{"compound": "Ta4InSe4S4", "space_group": "F-43m", "system": "(001) surface, 5.2 Å film", "method": "TM", "mean density of states in a window of roughly ±0.2 eV centred on E_F [states/eV per atom]": 0.802}
{"compound": "(100)-oriented BaMnN3 surface", "space_group": "Cmcm, #63", "system": "8.3 Å thick film", "method": "BEEF-vdW", "mean density of states in a window of roughly ±0.2 eV centred on E_F [states/eV per atom]": 0.436}
{"compound": "Nb2CoNi3", "space_group": "P63/mmc", "system": "(10-10) surface, 4.1 Å film", "method": "HSE06 hybrid DFT", "mean density of states in a window of roughly ±0.2 eV centred on E_F [states/eV per atom]": 0.448, "spin polarisation in the vicinity of the Fermi level [%]": 4.32, "largest on-site spin moment [Bohr magnetons]": 2.090}
{"compound": "(11-20)-oriented AlPtY4Zn2 surface", "space_group": "R-3m, #166", "system": "9.9 Å thick film", "method": "DFT-LDA", "mean density of states in a window of roughly ±0.2 eV centred on E_F [states/eV per atom]": 0.746}
{"compound": "CrPd2Au6", "space_group": "C2/m", "system": "(010) surface, 7.9 Å film", "method": "HSE06 hybrid DFT", "remark": "not the ground state", "mean density of states in a window of roughly ±0.2 eV centred on E_F [states/eV per atom]": 0.237, "spin polarisation in the vicinity of the Fermi level [%]": 22.64, "largest on-site spin moment [Bohr magnetons]": 4.234}
{"compound": "PSeTi", "space_group": "Immm, #71", "method": "r2SCAN meta-GGA", "mean density of states in a window of roughly ±0.2 eV centred on E_F [states/eV per atom]": 0.172}
{"compound": "(10-10)-oriented Ag2Mg6Rh surface", "space_group": "P-3m1, #164", "system": "8.0 Å thick film", "method": "HSE06 hybrid DFT", "remark": "doubtful", "mean density of states in a window of roughly ±0.2 eV centred on E_F [states/eV per atom]": 0.410}
{"compound": "(100)-oriented Hg5Mn2 surface", "space_group": "P4/mbm, #127", "system": "4.9 Å thick film", "method": "HSE06 hybrid DFT", "mean density of states in a window of roughly ±0.2 eV centred on E_F [states/eV per atom]": 0.394, "largest on-site spin moment [Bohr magnetons]": 4.483}
{"compound": "MgSe3Y2", "system": "thin (001)-oriented layer, thickness ≈ 9 Å, indices referred to the ordered cell, Sc substituted for the outermost Y", "method": "DFT (PBEsol)", "mean density of states in a window of roughly ±0.2 eV centred on E_F [states/eV per atom]": 0.631}
{"compound": "BaCaZnIn", "space_group": "F-43m", "method": "DFT (PBEsol)", "mean density of states in a window of roughly ±0.2 eV centred on E_F [states/eV per atom]": 0.784, "Fermi-surface average of v_F [10⁵ m/s]": 4.127, "G_H [GPa]": 16.56, "Young's modulus (Voigt–Reuss–Hill average) [GPa]": 42.14, "elastic modulus C11 [GPa]": 44.14, "elastic modulus C12 [GPa]": 24.15}
{"compound": "(10-10)-oriented Au5Cu surface", "space_group": "P-62m, #189", "system": "17.0 Å thick film", "method": "HSE06 hybrid DFT", "mean density of states in a window of roughly ±0.2 eV centred on E_F [states/eV per atom]": 0.238}
{"compound": "(10-10)-oriented Hf2Rh4ScZn surface", "space_group": "R-3m, #166", "system": "5.2 Å thick film", "method": "DFT (PBEsol)", "remark": "doubtful", "mean density of states in a window of roughly ±0.2 eV centred on E_F [states/eV per atom]": 0.596}
{"compound": "Fe4Hf5Nb", "space_group": "P4/mmm, #123", "method": "HSE06 hybrid DFT", "mean density of states in a window of roughly ±0.2 eV centred on E_F [states/eV per atom]": 0.268}
{"compound": "Cu3Zr4", "space_group": "I4/mmm, #139", "method": "r2SCAN meta-GGA", "mean density of states in a window of roughly ±0.2 eV centred on E_F [states/eV per atom]": 0.615}
{"compound": "RuV2", "space_group": "P-3m1, #164", "method": "r2SCAN+D3(BJ)", "mean density of states in a window of roughly ±0.2 eV centred on E_F [states/eV per atom]": 0.696, "Fermi-surface average of v_F [10⁵ m/s]": 4.448}
{"compound": "(10-10)-oriented Hg2U surface", "space_group": "P6/mmm, #191", "system": "17.6 Å thick film", "method": "PBEsol+SOC", "mean density of states in a window of roughly ±0.2 eV centred on E_F [states/eV per atom]": 1.812, "largest on-site spin moment [Bohr magnetons]": 2.797, "maximum absolute local orbital moment [Bohr magnetons]": 2.089}